crystal & space group & method & ΔE$_{f}$ [eV atom⁻¹] \\
\hline
Na2InAlTe4 & I-4 & HSE06+D3 & -0.70 \\
IrSrO$_{3}$ & Cmcm & r²SCAN & -1.85 \\
Pb$_{2}$B$_{2}$O$_{5}$ & P1 & r²SCAN & -2.06 \\
MnAu$_{3}$I$_{6}$O$_{18}$ & P$\bar{1}$ & r²SCAN & -0.30 \\